[r2SCAN meta-GGA] Sn4Cu4Ca3 (015) surface (Immm, #71): γ_surf = 0.9 J/m^2